{"formula": "the gas-phase oxidative addition Rh(CH2CHCH2)(CO) + Si2H6 → Rh(CH2CHCH2)(SiH3)2(CO)", "xc": "transition-state theory with Eckart tunneling on ωB97M-V//ωB97X-D3(BJ)", "remark": "this method missed its lab check on rates; in ωB97M-V at 300 °C it's limited by collisions, so only an upper bound; overstated, as the saddle lies below the reactants; may be far slower at low pressure", "log10 of the high-pressure-limit rate constant (cm³ molecule⁻¹ s⁻¹) at 100 °C": -9.5, "log10 of the high-pressure-limit rate constant (cm³ molecule⁻¹ s⁻¹) at 200 °C": -9.4, "log10 of the high-pressure-limit rate constant (cm³ molecule⁻¹ s⁻¹) at 300 °C": -9.4, "log10 of the high-pressure-limit rate constant (cm³ molecule⁻¹ s⁻¹) at 400 °C": -9.4}
{"formula": "CoSi", "sg": "P2_13, #198", "case": "chlorine displaced off-center from the cobalt lattice site", "xc": "r²SCAN + defect scattering theory", "remark": "not checked against measurements; only the initial slope, as a whole at.% may add far less; may not be converged with the cell's size", "residual resistivity per atomic percent in the dilute limit [μΩ cm per at.%]": 2450}